DFT results

When the initial uptake of (1-ethyl-1,4-cyclohexadiene)(ethylbenzene)ruthenium after the inhibitor butanethiol (100 Pa; a layer with a one-molecule gap in each cell wherever it stays) on adsorbate-free TiN(100) versus a-Si3N4 with coverages of 4.3 NH2 nm⁻² and 4.3 NH nm⁻² (precursor gas at 10 Pa) is calculated with transition-state theory on rev-vdW-DF2//r²SCAN+rVV10 (no better than guessing on published processes) (remark: this method missed its lab check on sticking probabilities; first steps on ideal surfaces, not a film's selectivity; one patch of a glass that a learned potential made; the limits are for a further step that takes 1 s or no time; the slab has a lower form; this approach missed its lab check on selectivity; uptake on Si3N4 is rough; uptake on TiN(100) may be too low), the lower limit of log10(uptake rate on TiN(100) / uptake rate on Si3N4) at 150 °C is -38.3, the lower limit of log10(uptake rate on TiN(100) / uptake rate on Si3N4) at 250 °C is -30.7, the lower limit of log10(uptake rate on TiN(100) / uptake rate on Si3N4) at 350 °C is -25.6, the log10 of the TiN(100)/Si3N4 uptake rate ratio, upper limit, at 150 °C is -32.2, the log10 of the TiN(100)/Si3N4 uptake rate ratio, upper limit, at 250 °C is -26.5 and the log10 of the TiN(100)/Si3N4 uptake rate ratio, upper limit, at 350 °C is -22.6.